Simulation summary

BeAgAuGeS$_4$ (No. 82) | DFT-LDA | formation energy: -0.41 eV atom⁻¹
V2CO (R3m) | DFT-LDA | formation energy: -1.39 eV atom⁻¹
CsCdAs (cesium cadmium arsenide) (No. 129) | PET-MAD-S 1.6 (machine-learned potential) | formation energy: -0.56 eV atom⁻¹
Hf2Au2CuZnAl2 (P-4m2) | HSE06 hybrid DFT | formation energy: -0.36 eV atom⁻¹